Calculated properties

According to PET-OMat-S (machine-learned potential), the K-Na-Au-Bi compound K3NaAu2Bi2 (Pm, monoclinic) has a B_0 of 17 GPa.

According to rVV10, Ti3S4Te2 (C2/m, monoclinic) has a B_0 of 30 GPa.

At the DFT-PBEsol level, calcium yttrium indium nitride (CaY2InN) (P4/mmm, tetragonal) shows a B_0 of 81 GPa.

At the DFT-PBEsol level, Rb2Li2STe (P4mm) shows a B_0 of 23 GPa.

At the MEAM (force field) level, the Mn-Co-Ni compound MnCo3Ni6 (P21/m, monoclinic) shows a B_0 of 193 GPa.

According to DFT-PBEsol, Nb2CuZn3 (P63/mmc) has a B_0 of 165 GPa.

According to PET-OMat-S (machine-learned potential), the Ti-Ta-Nb-Rh compound TiTaNbRh (P4mm, tetragonal) has a B_0 of 179 GPa.

At the MACE-MPA-0 (machine-learned potential) level, K4AuCuAsP (Cm, monoclinic) shows a B_0 of 21 GPa.

According to DFT-PBEsol, TiAu3Zn2 (P4/mmm) has a B_0 of 144 GPa.

According to DFT (LDA), yttrium neptunium hydride (Y3NpH8) (Pm-3m, cubic) (remark: not the ground state) has a B_0 of 92 GPa.

At the DFT-PBEsol level, Cd2HgSeTe2 (I-4m2) shows a B_0 of 45 GPa.

According to SevenNet-0 (machine-learned potential), the Ru-Ir-Ni-Al compound Ru3Ir2NiAl2 (P4/mmm, tetragonal) has a B_0 of 228 GPa.